TmMn6Ga2Sn4 (P6/mmm) was studied in r2SCAN, where its elastic constant (C11) equals 128 GPa, its elastic constant (C12) equals 21.5 GPa, its elastic constant (C13) equals 36.8 GPa, its elastic constant (C33) equals 183 GPa and its elastic constant (C44) equals 54.1 GPa.